Relaxed structures from a DFT study of an As vacancy near the interface of pseudomorphic Al0.25Ga0.75As on GaAs(001)

They can include metastable forms and reference structures, such as a clean host or a free molecule. Learned potentials proposed many of the starting structures, and made any amorphous part.

A periodic cell (Al24As191Ga168, charge +2, net moment 1 μB), relaxed in HSE06:
383
Lattice="11.3359 11.3359 0 -11.3359 11.3359 0 0 0 34.0223" pbc="T T T"
As 1.415 1.416 0.686
As -1.417 4.253 0.688
As 4.252 4.253 0.688
As -4.253 7.084 0.69
As 1.415 7.086 0.688
As 7.083 7.085 0.69
As -7.084 9.92 0.688
As -1.417 9.92 0.691
As 4.251 9.921 0.691
As 9.919 9.92 0.688
As -4.252 12.752 0.688
As 1.415 12.753 0.693
As 7.082 12.753 0.688
As -1.416 15.588 0.691
As 4.252 15.589 0.691
As 1.416 18.419 0.688
Ga 0 2.834 2.098
Ga -2.834 5.668 2.104
Ga 2.835 5.671 2.099
Ga -5.669 8.503 2.104
Ga 0 8.502 2.104
Ga 5.668 8.502 2.103
Ga -8.502 11.337 2.098
Ga -2.835 11.337 2.104
Ga 2.834 11.336 2.107
Ga 8.499 11.335 2.099
Ga -5.666 14.172 2.099
Ga -0.001 14.171 2.107
Ga 5.667 14.17 2.104
Ga -2.835 17.004 2.103
Ga 2.833 17.005 2.104
Ga -0.002 19.836 2.099
As -1.419 1.418 3.519
As -4.253 4.253 3.526
As 1.415 4.254 3.52
As -7.084 7.084 3.526
As -1.418 7.085 3.526
As 4.25 7.085 3.525
As -9.919 9.918 3.519
As -4.252 9.919 3.526
As 1.415 9.919 3.527
As 7.084 9.921 3.525
As -7.083 12.752 3.52
As -1.418 12.752 3.527
As 4.252 12.754 3.527
As -4.252 15.587 3.525
As 1.417 15.589 3.527
As -1.416 18.421 3.525
Ga -2.835 2.833 4.932
Ga 2.839 2.84 4.92
Ga -5.669 5.668 4.94
Ga 0.001 5.669 4.933
Ga 5.671 5.672 4.932
Ga -8.504 8.502 4.932
Ga -2.834 8.503 4.938
Ga 2.836 8.504 4.936
Ga 8.498 8.499 4.931
Ga -5.668 11.338 4.933
Ga 0 11.337 4.939
Ga 5.667 11.334 4.937
Ga 11.33 11.331 4.921
Ga -2.833 14.173 4.936
Ga 2.833 14.17 4.938
Ga -0.003 17.004 4.937
As 1.417 1.418 6.337
As -1.422 4.255 6.357
As 4.25 4.25 6.356
As -4.251 7.086 6.362
As 1.411 7.088 6.359
As 7.085 7.086 6.358
As -7.082 9.915 6.356
As -1.418 9.919 6.36
As 4.249 9.921 6.36
As 9.919 9.92 6.356
As -4.249 12.748 6.359
As 1.417 12.754 6.358
As 7.083 12.759 6.359
As -1.416 15.586 6.361
As 4.251 15.588 6.36
As 1.422 18.419 6.359
Ga 0.005 2.829 7.738
Ga -8.508 11.342 7.738
Ga -2.836 5.67 7.776
Ga 2.848 5.684 7.759
Ga -5.667 8.501 7.776
Ga 0.001 8.509 7.776
Ga 5.667 8.503 7.766
Ga -2.828 11.338 7.776
Ga 2.831 11.339 7.771
Ga 8.486 11.322 7.759
Ga -5.652 14.185 7.759
Ga 0.002 14.169 7.771
Ga 5.661 14.169 7.776
Ga -2.834 17.004 7.766
Ga 2.832 16.998 7.776
Ga -0.015 19.822 7.759
As -1.43 1.451 9.187
As -4.256 4.254 9.194
As 1.383 4.264 9.186
As -7.082 7.081 9.194
As -1.42 7.09 9.194
As 4.25 7.091 9.198
As -9.886 9.907 9.186
As -4.247 9.916 9.194
As 1.416 9.924 9.195
As 7.079 9.921 9.198
As -7.073 12.72 9.186
As -1.413 12.752 9.195
As 4.246 12.754 9.195
As -4.246 15.586 9.198
As 1.417 15.583 9.195
As -1.416 18.416 9.198
Ga 2.998 2.999 10.453
Ga 11.173 11.173 10.454
Ga 0.004 5.705 10.623
Ga 5.683 5.684 10.597
Ga -2.829 8.508 10.618
Ga 2.836 8.517 10.608
Ga 8.486 8.487 10.597
Ga -5.632 11.34 10.622
Ga 0.003 11.34 10.615
Ga 5.653 11.334 10.608
Ga -2.82 14.173 10.608
Ga 2.83 14.167 10.615
Ga 8.465 14.166 10.622
Ga -0.003 16.99 10.608
Ga 5.662 16.999 10.619
Ga 2.83 19.802 10.622
As -1.428 4.262 12.005
As -4.251 7.085 12.027
As 1.417 7.107 12.035
As 7.085 7.085 12.045
As -7.075 9.909 12.005
As -1.414 9.922 12.033
As 4.247 9.923 12.036
As -4.23 12.753 12.035
As 1.417 12.753 12.035
As 7.063 12.754 12.035
As -1.414 15.584 12.036
As 4.248 15.584 12.033
As 1.417 18.399 12.035
As 4.265 4.266 12.068
As 9.904 9.905 12.068
Ga -2.847 5.681 13.473
Ga 2.828 5.706 13.45
Ga -5.655 8.49 13.473
Ga -0.003 8.517 13.462
Ga 5.662 8.508 13.452
Ga -2.82 11.334 13.462
Ga 2.83 11.34 13.456
Ga 8.464 11.342 13.45
Ga -5.631 14.164 13.45
Ga 0.003 14.167 13.456
Ga 5.653 14.173 13.462
Ga -2.828 16.998 13.452
Ga 2.836 16.99 13.462
Ga 0.005 19.801 13.45
Ga -0.147 2.981 13.604
Ga -8.357 11.191 13.603
As 1.449 4.263 14.883
As -1.416 7.09 14.872
As 4.254 7.09 14.877
As -4.247 9.92 14.872
As 1.418 9.924 14.875
As 7.08 9.916 14.877
As 9.907 12.721 14.883
As -7.075 12.786 14.883
As -1.413 12.754 14.875
As 4.246 12.752 14.875
As -4.247 15.59 14.877
As 1.416 15.582 14.875
As 7.08 15.586 14.872
As -1.421 18.417 14.877
As 4.249 18.417 14.872
As 1.384 21.244 14.883
Ga 0.004 0.004 16.329
Ga -2.849 2.849 16.31
Ga 2.83 2.83 16.331
Ga -5.668 5.668 16.303
Ga -0.015 5.683 16.309
Ga 5.669 5.67 16.294
Ga -8.488 8.488 16.31
Ga -2.834 8.502 16.304
Ga 2.832 8.509 16.296
Ga 8.5 8.501 16.296
Ga -5.654 11.322 16.309
Ga 0.002 11.338 16.298
Ga 5.661 11.338 16.294
Ga -2.828 14.168 16.296
Ga 2.832 14.168 16.299
Ga 0.001 16.998 16.294
As 1.416 1.417 17.73
As -1.416 4.251 17.713
As 4.255 4.256 17.714
As -4.252 7.085 17.711
As 1.421 7.086 17.71
As 7.084 7.085 17.708
As -7.086 9.921 17.713
As -1.416 9.921 17.709
As 4.252 9.92 17.71
As 9.915 9.916 17.714
As 7.082 12.748 17.71
As -4.25 12.758 17.71
As 1.416 12.753 17.712
As -1.417 15.588 17.71
As 4.25 15.587 17.709
As 1.411 18.419 17.71
Ga -0.005 2.839 19.147
Ga -2.837 5.671 19.137
Ga 2.833 5.67 19.137
Ga -5.665 8.499 19.137
Ga -0.003 8.503 19.133
Ga 5.667 8.503 19.131
Ga -8.497 11.331 19.147
Ga -2.833 11.333 19.133
Ga 2.833 11.337 19.131
Ga 8.501 11.338 19.137
Ga -5.667 14.169 19.137
Ga 0 14.17 19.131
Ga 5.667 14.173 19.133
Ga -2.834 17.004 19.131
Ga 2.836 17.003 19.133
Ga 0.001 19.837 19.137
As -4.252 4.252 20.547
As -7.085 7.085 20.547
As -1.416 7.084 20.547
As 4.253 7.085 20.546
As -4.252 9.921 20.547
As 1.416 9.919 20.544
As 7.083 9.919 20.546
As -1.417 12.753 20.544
As 4.253 12.752 20.544
As -4.252 15.589 20.546
As 1.415 15.589 20.545
As -1.418 18.42 20.546
As 1.417 4.254 20.551
As -7.083 12.754 20.551
As 9.918 12.751 20.551
As 1.415 21.255 20.551
Al 0 0 21.969
Ga -2.836 2.836 21.972
Ga 2.834 2.834 21.974
Al -5.668 5.668 21.965
Al -0.001 5.67 21.968
Al 5.668 5.668 21.965
Ga -8.501 8.501 21.972
Ga -2.834 8.502 21.969
Ga 2.833 8.502 21.968
Ga 8.502 8.502 21.969
Al -5.667 11.336 21.968
Al -0.001 11.336 21.961
Al 5.668 11.337 21.964
Ga -2.834 14.17 21.968
Ga 2.834 14.171 21.966
Al 0 17.004 21.964
As 1.414 1.415 23.38
As -1.415 4.254 23.379
As 4.254 4.255 23.378
As -4.254 7.083 23.377
As 1.415 7.083 23.378
As 7.082 7.083 23.376
As -7.083 9.922 23.379
As -1.414 9.922 23.376
As 4.253 9.922 23.375
As 9.92 9.921 23.378
As -4.253 12.751 23.378
As 1.414 12.751 23.373
As 7.081 12.75 23.378
As -1.415 15.59 23.375
As 4.253 15.59 23.376
As 1.413 18.418 23.378
Ga -0.001 2.835 24.801
Ga -2.835 5.669 24.8
Ga 2.834 5.669 24.8
Ga -5.668 8.502 24.8
Ga 0 8.503 24.799
Ga 5.667 8.503 24.798
Ga -8.502 11.336 24.801
Ga -2.834 11.336 24.799
Ga 2.833 11.337 24.797
Ga 8.501 11.336 24.8
Ga -5.668 14.17 24.8
Ga 0 14.17 24.797
Ga 5.667 14.17 24.799
Ga -2.834 17.004 24.798
Ga 2.834 17.004 24.799
Ga 0 19.838 24.8
As -1.416 1.415 26.215
As -4.254 4.253 26.215
As 1.415 4.254 26.215
As -7.084 7.083 26.215
As -1.415 7.084 26.215
As 4.253 7.084 26.215
As -9.921 9.921 26.215
As -4.253 9.921 26.215
As 1.415 9.922 26.214
As 7.082 9.921 26.215
As -7.083 12.752 26.215
As -1.415 12.752 26.214
As 4.252 12.751 26.214
As -4.253 15.589 26.215
As 1.415 15.588 26.214
As -1.416 18.419 26.215
Al -0.001 0 27.631
Ga -2.835 2.835 27.631
Ga 2.834 2.835 27.631
Al -5.669 5.668 27.63
Al -0.001 5.669 27.631
Al 5.668 5.669 27.63
Ga -8.502 8.502 27.631
Ga -2.834 8.503 27.631
Ga 2.833 8.503 27.63
Ga 8.501 8.502 27.63
Al -5.668 11.336 27.631
Al 0 11.337 27.63
Al 5.667 11.337 27.63
Ga -2.834 14.17 27.63
Ga 2.833 14.17 27.63
Al 0 17.004 27.63
As 1.415 1.416 29.044
As -1.416 4.254 29.044
As 4.253 4.254 29.044
As -4.253 7.083 29.044
As 1.415 7.084 29.044
As 7.083 7.083 29.044
As -7.083 9.921 29.044
As -1.415 9.922 29.044
As 4.252 9.922 29.044
As 9.92 9.921 29.044
As -4.253 12.751 29.044
As 1.414 12.751 29.044
As 7.082 12.752 29.044
As -1.415 15.589 29.044
As 4.252 15.589 29.044
As 1.414 18.418 29.044
Ga -0.001 2.835 30.461
Ga -2.835 5.669 30.462
Ga 2.834 5.669 30.461
Ga -5.668 8.502 30.462
Ga 0 8.503 30.462
Ga 5.667 8.503 30.461
Ga -8.502 11.336 30.461
Ga -2.834 11.337 30.462
Ga 2.833 11.337 30.462
Ga 8.501 11.336 30.461
Ga -5.668 14.171 30.461
Ga 0 14.17 30.462
Ga 5.667 14.17 30.462
Ga -2.834 17.004 30.461
Ga 2.833 17.004 30.462
Ga -0.001 19.838 30.461
As -1.416 1.415 31.881
As -4.255 4.254 31.882
As 1.414 4.255 31.881
As -7.083 7.082 31.882
As -1.415 7.084 31.882
As 4.253 7.084 31.882
As -9.922 9.921 31.881
As -4.253 9.922 31.882
As 1.414 9.923 31.883
As 7.081 9.922 31.882
As -7.082 12.751 31.881
As -1.414 12.751 31.883
As 4.252 12.751 31.883
As -4.253 15.59 31.882
As 1.414 15.589 31.883
As -1.415 18.418 31.882
Al -0.001 0 33.293
Ga -2.835 2.834 33.291
Ga 2.834 2.835 33.289
Al -5.669 5.668 33.296
Al -0.001 5.669 33.294
Al 5.668 5.669 33.294
Ga -8.502 8.502 33.291
Ga -2.834 8.503 33.293
Ga 2.834 8.503 33.292
Ga 8.501 8.502 33.291
Al -5.668 11.336 33.294
Al 0 11.337 33.297
Al 5.666 11.336 33.295
Ga -2.834 14.171 33.292
Ga 2.833 14.17 33.294
Al -0.001 17.004 33.295

A periodic cell (Al24As191Ga168, charge +1), relaxed in HSE06:
383
Lattice="11.3359 11.3359 0 -11.3359 11.3359 0 0 0 34.0223" pbc="T T T"
As -1.408 4.25 0.695
As -4.243 7.08 0.701
As 1.424 7.083 0.696
As -7.075 9.918 0.696
As -1.406 9.917 0.702
As 4.263 9.921 0.699
As -9.913 12.751 0.694
As -4.245 12.751 0.697
As 1.432 12.752 0.709
As 7.093 12.751 0.696
As -7.076 15.589 0.695
As -1.406 15.59 0.701
As 4.263 15.585 0.702
As -4.243 18.423 0.699
As 1.424 18.419 0.697
As -1.407 21.256 0.695
Ga 0.009 2.832 2.112
Ga -2.823 5.663 2.118
Ga 2.844 5.67 2.113
Ga -5.66 8.5 2.115
Ga 0.012 8.498 2.12
Ga 5.683 8.508 2.119
Ga -8.494 11.335 2.111
Ga -2.826 11.336 2.116
Ga 2.858 11.337 2.128
Ga 8.515 11.338 2.114
Ga -5.658 14.172 2.113
Ga 0.012 14.176 2.121
Ga 5.682 14.168 2.119
Ga -2.821 17.011 2.118
Ga 2.844 17.003 2.116
Ga 0.01 19.84 2.113
As -1.403 1.416 3.536
As -4.235 4.244 3.542
As 1.427 4.25 3.532
As -7.073 7.081 3.536
As -1.402 7.075 3.541
As 4.263 7.088 3.533
As -9.906 9.918 3.534
As -4.242 9.916 3.535
As 1.428 9.921 3.537
As 7.104 9.924 3.542
As -7.074 12.751 3.531
As -1.406 12.753 3.534
As -4.241 15.591 3.532
As 1.43 15.593 3.543
As -1.401 18.427 3.542
As 4.285 12.747 3.554
Ga -5.656 5.661 4.949
Ga -8.492 8.498 4.949
Ga -2.823 8.496 4.947
Ga 2.854 8.511 4.948
Ga -11.321 11.335 4.947
Ga -5.662 11.333 4.947
Ga -8.491 14.169 4.942
Ga -2.819 14.178 4.945
Ga 2.851 14.166 4.947
Ga -5.65 17.015 4.944
Ga -2.817 2.826 4.961
Ga 0.014 5.655 4.958
Ga 0.01 11.337 4.951
Ga 5.718 11.342 4.983
Ga 0.017 17.017 4.962
Ga -2.813 19.85 4.96
As -1.396 4.233 6.388
As -4.235 7.076 6.368
As 1.424 7.095 6.366
As -7.072 9.912 6.37
As -1.411 9.918 6.367
As 4.27 9.927 6.373
As -4.236 12.75 6.36
As 7.159 12.741 6.428
As -9.904 12.753 6.368
As 1.426 12.755 6.366
As -7.074 15.593 6.36
As -1.405 15.592 6.369
As 4.271 15.574 6.368
As -4.234 18.429 6.369
As 1.433 18.435 6.391
As -1.388 21.263 6.388
Ga -0.004 2.786 7.806
Ga -2.823 5.655 7.785
Ga 2.867 5.7 7.764
Ga -5.658 8.486 7.781
Ga 0.007 8.509 7.785
Ga 5.7 8.523 7.782
Ga -8.518 11.306 7.773
Ga -2.827 11.334 7.785
Ga 2.845 11.343 7.781
Ga -5.635 14.19 7.76
Ga 0.008 14.17 7.783
Ga 5.692 14.16 7.787
Ga -2.815 17.016 7.781
Ga 2.846 16.986 7.777
Ga 0.018 19.86 7.819
Ga 8.616 11.346 7.882
As -4.218 4.227 9.211
As 1.393 4.281 9.183
As -1.415 7.088 9.2
As 4.269 7.109 9.201
As -4.25 9.915 9.197
As 1.421 9.931 9.197
As 7.116 9.933 9.218
As -7.049 12.712 9.171
As -1.414 12.754 9.199
As 4.262 12.754 9.203
As -4.235 15.595 9.2
As 1.423 15.583 9.202
As -1.399 18.423 9.21
As 4.28 18.382 9.189
As -9.893 9.937 9.262
As -1.224 1.359 9.384
Ga -8.253 14.4 10.378
Ga 0.016 5.714 10.634
Ga 5.708 5.709 10.601
Ga -2.834 8.505 10.619
Ga 2.847 8.53 10.609
Ga -5.657 11.307 10.643
Ga 0.002 11.342 10.618
Ga 5.677 11.34 10.62
Ga 8.534 14.119 10.604
Ga -2.828 14.168 10.618
Ga 2.838 14.166 10.616
Ga 0.012 16.999 10.625
Ga 5.686 16.976 10.62
Ga 2.869 19.798 10.59
Ga -2.787 19.866 10.619
Ga -10.967 11.398 10.981
As -1.446 4.287 12.007
As -4.28 7.109 12.029
As 1.417 7.129 12.036
As -7.147 9.941 12.019
As -1.424 9.929 12.031
As 4.258 9.929 12.04
As -4.256 12.755 12.03
As 1.417 12.756 12.036
As 7.089 12.755 12.041
As -1.417 15.582 12.034
As 4.25 15.582 12.037
As -4.223 18.445 12.043
As 1.417 18.425 12.036
As 4.279 4.287 12.065
As -1.356 21.277 12.053
Ga -8.873 11.399 13.09
Ga 2.817 5.714 13.437
Ga 8.491 11.307 13.428
Ga 2.821 16.999 13.446
Ga -2.875 5.709 13.471
Ga -5.716 8.53 13.452
Ga -0.014 8.53 13.462
Ga 5.668 8.505 13.452
Ga -2.844 11.34 13.452
Ga 2.831 11.342 13.453
Ga -5.7 14.119 13.468
Ga -0.005 14.166 13.455
Ga 5.661 14.168 13.454
Ga -2.853 16.976 13.451
Ga -0.036 19.798 13.482
Ga -0.251 3.065 13.695
As -7.278 12.695 14.687
As 1.39 21.273 14.81
As 1.44 4.281 14.888
As -1.436 7.109 14.87
As 4.249 7.088 14.871
As -4.283 9.932 14.853
As 1.413 9.93 14.874
As 7.083 9.914 14.875
As 9.882 12.712 14.901
As -1.428 12.754 14.868
As 4.247 12.754 14.872
As -4.284 15.563 14.86
As 1.411 15.583 14.869
As 7.069 15.595 14.871
As -1.447 18.382 14.882
As 4.232 18.423 14.861
Ga -5.782 11.346 16.189
Ga -0.034 5.7 16.306
Ga 5.656 5.655 16.286
Ga -8.521 8.524 16.253
Ga -2.867 8.523 16.29
Ga 2.827 8.509 16.286
Ga -0.012 11.343 16.29
Ga 5.66 11.334 16.285
Ga -8.499 14.121 16.265
Ga -2.859 14.16 16.285
Ga 2.825 14.17 16.289
Ga 8.468 14.19 16.312
Ga -0.013 16.986 16.293
Ga 5.648 17.016 16.29
Ga -2.845 19.822 16.291
Ga 0.015 22.642 16.297
As -4.326 12.74 17.642
As 1.401 1.416 17.703
As 4.229 4.234 17.682
As -1.429 4.257 17.71
As -4.269 7.092 17.701
As 1.409 7.094 17.706
As 7.068 7.075 17.703
As -7.114 9.928 17.682
As -1.436 9.928 17.698
As 4.245 9.919 17.704
As 9.905 9.912 17.701
As 7.069 12.749 17.711
As 1.406 12.754 17.704
As -1.437 15.574 17.703
As 4.238 15.592 17.702
As 1.4 18.433 17.68
Ga -0.011 2.833 19.128
Ga -2.853 5.679 19.127
Ga 2.819 5.655 19.113
Ga -5.69 8.514 19.11
Ga -0.021 8.511 19.122
Ga 5.657 8.496 19.123
Ga -8.518 11.334 19.124
Ga -2.885 11.342 19.088
Ga 2.823 11.337 19.12
Ga 8.495 11.333 19.125
Ga -5.686 14.162 19.109
Ga -0.017 14.166 19.123
Ga 5.652 14.178 19.126
Ga -2.847 16.997 19.122
Ga 2.816 17.017 19.11
Ga -0.011 19.833 19.121
As 1.404 4.25 20.541
As -1.428 7.088 20.541
As 4.237 7.075 20.532
As -4.273 9.924 20.532
As 1.404 9.921 20.536
As 7.073 9.916 20.538
As -1.451 12.745 20.519
As -7.097 12.751 20.538
As 4.241 12.752 20.539
As 9.909 12.751 20.542
As -4.27 15.58 20.531
As 1.402 15.593 20.53
As 7.073 15.591 20.541
As -1.428 18.416 20.537
As 4.237 18.427 20.531
As 1.402 21.254 20.54
Al -0.024 11.338 21.943
Ga 2.825 2.832 21.961
Al -0.011 5.67 21.957
Al 5.656 5.663 21.952
Ga -2.849 8.509 21.955
Ga 2.822 8.498 21.953
Ga 8.493 8.5 21.958
Al -5.681 11.338 21.957
Al 5.659 11.336 21.954
Al 11.327 11.335 21.959
Ga -2.849 14.167 21.953
Ga 2.821 14.176 21.953
Ga 8.492 14.172 21.96
Al -0.01 17.003 21.955
Al 5.654 17.011 21.952
Ga 2.823 19.839 21.96
As 1.406 1.414 23.374
As -1.423 4.254 23.372
As 4.245 4.252 23.373
As -4.264 7.085 23.369
As 1.406 7.082 23.372
As 7.073 7.079 23.367
As -7.092 9.921 23.373
As -1.426 9.922 23.369
As 4.244 9.918 23.365
As 9.913 9.919 23.372
As -4.263 12.749 23.372
As 7.074 12.75 23.371
As 1.398 12.751 23.359
As -1.426 15.586 23.366
As 4.243 15.592 23.367
As 1.405 18.417 23.371
Ga -0.006 2.835 24.795
Ga -2.842 5.671 24.792
Ga 2.827 5.668 24.794
Ga -5.675 8.504 24.794
Ga -0.009 8.504 24.791
Ga 5.66 8.501 24.79
Ga -8.508 11.336 24.796
Ga -2.842 11.337 24.793
Ga 2.822 11.337 24.783
Ga 8.495 11.336 24.793
Ga -5.674 14.17 24.795
Ga -0.009 14.17 24.789
Ga 5.66 14.172 24.79
Ga -2.841 17.002 24.791
Ga 2.827 17.005 24.793
Ga -0.006 19.837 24.794
As 1.411 4.253 26.214
As -1.42 7.084 26.211
As 4.248 7.083 26.211
As -4.257 9.921 26.213
As 1.409 9.922 26.208
As 7.077 9.919 26.21
As 4.245 12.75 26.205
As -7.087 12.75 26.215
As -1.42 12.751 26.211
As 9.916 12.75 26.212
As -4.257 15.588 26.213
As 1.409 15.587 26.209
As 7.077 15.589 26.21
As -1.42 18.416 26.211
As 4.248 18.418 26.212
As 1.41 21.255 26.213
Al -0.003 0.001 27.629
Ga -2.838 2.835 27.628
Ga 2.832 2.835 27.631
Al -5.671 5.669 27.629
Al -0.003 5.67 27.629
Al 5.666 5.669 27.629
Ga -8.504 8.502 27.63
Ga -2.836 8.503 27.63
Ga 2.831 8.504 27.627
Ga 8.499 8.502 27.627
Al -5.669 11.337 27.632
Al -0.002 11.337 27.628
Al 5.663 11.337 27.624
Ga -2.836 14.17 27.63
Ga 2.83 14.169 27.627
Al -0.003 17.003 27.628
As 1.415 1.414 29.045
As -1.416 4.253 29.044
As 4.254 4.253 29.046
As -4.253 7.082 29.045
As 1.415 7.085 29.045
As 7.083 7.082 29.045
As -7.082 9.919 29.046
As -1.414 9.921 29.046
As 4.252 9.921 29.044
As 9.92 9.919 29.043
As -4.251 12.75 29.048
As 1.415 12.75 29.045
As 7.08 12.75 29.042
As -1.414 15.587 29.047
As 4.252 15.587 29.043
As 1.415 18.417 29.045
Ga 0.001 2.835 30.463
Ga -2.832 5.669 30.465
Ga 2.836 5.67 30.465
Ga -5.665 8.502 30.467
Ga 0.003 8.504 30.467
Ga 5.669 8.503 30.463
Ga -8.5 11.336 30.465
Ga -2.829 11.337 30.469
Ga 2.836 11.337 30.465
Ga 8.502 11.337 30.462
Ga -5.665 14.171 30.466
Ga 0.003 14.169 30.468
Ga 5.669 14.17 30.464
Ga -2.832 17.004 30.465
Ga 2.836 17.003 30.465
Ga 0.001 19.838 30.464
As -1.412 1.414 31.883
As -4.25 4.252 31.885
As 1.418 4.253 31.884
As -7.078 7.08 31.887
As -1.411 7.082 31.886
As 4.258 7.084 31.887
As -9.917 9.92 31.884
As -4.248 9.919 31.888
As 1.419 9.923 31.889
As 7.086 9.921 31.884
As -7.078 12.75 31.886
As -1.407 12.749 31.893
As 4.257 12.75 31.887
As -4.248 15.59 31.888
As 1.42 15.587 31.889
As -1.41 18.418 31.886
Ga -2.828 2.834 33.298
Al -5.661 5.667 33.304
Al 0.006 5.668 33.301
Ga -8.496 8.502 33.299
Ga -2.827 8.501 33.303
Ga 2.842 8.504 33.302
Al -11.331 11.336 33.299
Al -5.662 11.336 33.302
Al 0.011 11.337 33.312
Al 5.675 11.337 33.302
Ga -8.496 14.171 33.298
Ga -2.826 14.172 33.303
Ga 2.842 14.17 33.304
Al -5.661 17.007 33.303
Al 0.007 17.005 33.303
Ga -2.828 19.84 33.298
